Simulation summary

With GW (G0W0 from PBE), we obtain for alpha-magnesium hydride a calculated smallest direct gap of 6.717 eV.